Calculated properties

Task: estimate the r²SCAN result for MgCdPtO4 [P1, triclinic].
Answer: magnetic moment per atom 0.00 Bohr magnetons per atom

Q: What does r²SCAN give for lead-tin yellow type I (Pb2SnO4) [P4_2/mbc, tetragonal]?
A: The ρ_calc is 8.06 g cm⁻³ and the cohesive energy is 4.43 eV per atom.

Q: What does HSE06 give for MgZn2Te2Se [P3m1, trigonal]?
A: The calculated direct band gap is 2.31 eV and the calculated band-gap energy (incl. SOC) is 2.00 eV.

Q: What does r2SCAN linear response give for Fe4BAs2 [I4/mcm, tetragonal] (transition: Curie)?
A: The linear-response mean-field estimate of the Curie point is 1911 K, the Weiss constant θ from linear-response Jij is 1911 K and the width of the magnon spectrum calculated by linear response is 934 meV.